Computed values

An N atom (bonded to 2 C and Hf, and to Ir of the surface; one of 2 alike) of intact adsorbed Hf(NMe2)4 on bare Ir(111) slab (coverage 0.98 per nm²) was studied in r2SCAN on r2SCAN+rVV10 geometries, where its Bader charge of N (ground state) equals -1.15 e, its Bader charge of N (with the core hole, counting its charge) equals -1.15 e and its adsorbate's gain of Bader electrons with the core hole (which overstates the charge transfer) equals 0.66.
an isolated C⁰–Sn⁰ atom pair (lowest electronic state found, the interaction energy over the bare nuclei's repulsion) was studied in scalar-relativistic r2SCAN (remark: not checked against measurements), where its screening function (1.6 Å apart) equals -0.000102 and its screening function (1.8 Å apart) equals -0.00116.
The reaction Si-O + HF → Si-F + H-O of one molecule with one Si-O bond in amorphous SiOₓ with x = 1.5 (modelled as Si44O66) (at one 1.63 Å bond picked as typical, with the attacked Si bonded to 3 O and 1 Si, and the leaving O to 2 Si at an angle of 137° to the bond) was studied in r2SCAN+rVV10 (remark: barely checked against measurements; the glass is a bond-switching model; probably about 0.2 eV too low, to judge by coupled cluster on molecules), where its transition-state energy (relative to the free gas and the empty glass) equals 0.92 eV and its activation barrier (from the molecule's lowest state beside the bond) equals 1.50 eV.
CoCp(CO)2 adsorbed on Si(100)-(2×1), with one NH2 and one H on each dimer, and every NH2 on the same side of the row (coverage 0.85 per nm², intact) was studied in RPBE-D3//r2SCAN+rVV10 (remark: not checked against measurements), where its adsorption energy (negative if bound) equals -0.59 eV.